Computed values

| crystal | symmetry | case | theory | remark | ΔE_sub [eV] |
|---|---|---|---|---|---|
| famatinite-type Cu3AsSe4 | - | Co_As, 1 in 4 | DFT (r2SCAN) | - | -0.32 |
| Fe5B2Si | I4/mcm, No. 140 | Ni_Fe (3-fold site), 1 in 20 | DFT (PBEsol) | doubtful: it relaxed to a cell whose proportions differ from the given one's by over 8% | 0.16 |
| NaBa4B3N6 | Im-3m, No. 229 | C_N, 1 in 12 | MACE-MPA-0 (machine-learned potential) | - | 3.01 |
| Y2HfN3 | P-3m1, No. 164 | Zr_Hf, 1 in 4 | r²SCAN+SOC | - | -0.02 |
| Sn2TiO4 | P42/mbc | Si substituting for Ti, 1 in 4 | DFT (PBEsol) | - | 1.71 |
| kagome potassium vanadium antimonide | - | As_Sb (3-fold site), 1 in 15 | DFT (PBEsol) | - | -0.33 |
| Ti4PdS8 | C2/m, No. 12 | Cl_S (site 1 of 3), 1 in 16 | TM | doubtful: it includes the strain energy of another functional's geometry | -0.31 |
| ordered Mg0.25Cd0.75Se | P-43m, No. 215 | Sb_Se, 1 in 16 | r²SCAN-L | doubtful: it includes the strain energy of another functional's geometry | 2.68 |
| SnGeBi4Te8 | - | Zr substituting for Bi (site 2 of 2) in a sheet, 1 in 8 | DFT (PBEsol) | - | -1.01 |
| LaGe5 | Immm, No. 71 | Sn_Ge (10-fold site), 1 in 20 | hybrid DFT (HSE06) | - | -0.04 |
| Hf3Zr3AuSb2 | P31m, No. 157 | Pb_Sb, 1 in 6 | PET-OMat-S (machine-learned potential) | - | 1.27 |
| TaNbMoP3 | Amm2, No. 38 | Zr_Nb, 1 in 5 | hybrid DFT (HSE06) | - | -0.30 |
| Y2Pt9Sb | P4/mmm, No. 123 | Zr_Y, 1 in 4 | AM05 | doubtful: it includes the strain energy of another functional's geometry | -0.39 |
| Mg2Si2PAs3 | C2, No. 5 | Ge_P, 1 in 4 | DFT (PBEsol) | - | 1.72 |
| LaBiAl2O6 | R3, No. 146 | Pb_Bi, 1 in 4 | rev-vdW-DF2 | doubtful: it includes the strain energy of another functional's geometry | 1.11 |
| calcium metavanadate | C2/m, No. 12 | S_O (site 1 of 3), 1 in 36 | DFT (PBEsol) | - | 2.83 |
| Ru2B3 | P63/mmc, No. 194 | Pd_Ru, 1 in 16 | DFT (r2SCAN) | - | 2.10 |
| Cd5ZnSe5Te | P1, No. 1 | As_Se (site 2 of 5), 1 in 10 | optB88-vdW | doubtful: it includes the strain energy of another functional's geometry | 1.95 |
| Pt5Al3 | Pbam, No. 55 | As_Al (next to 2 Al and 10 Pt), 1 in 12 | DFT (r2SCAN) | - | 3.05 |
| Ba6Mg7 | R-3m, No. 166 | In_Mg (3-fold site), 1 in 14 | PET-MAD-S 1.6 (machine-learned potential) | - | -0.86 |
| In2Al3P3As2 | Imm2, No. 44 | Sn_Al (site 2 of 3), 1 in 15 | DFT (r2SCAN) | - | 2.27 |
| ordered In1.5Al0.5Se3 | Cm, No. 8 | Zr_In (4-fold site), 1 in 12 | DFT-LDA | doubtful: it includes the strain energy of another functional's geometry | -2.17 |
| SrZn11 | I41/amd, No. 141 | Au_Zn (site 1 of 3), 1 in 22 | DFT (r2SCAN) | - | -0.64 |
| InSbSe2 | R-3m, No. 166 | As_Se, 1 in 14 | DFT (r2SCAN) | - | 0.56 |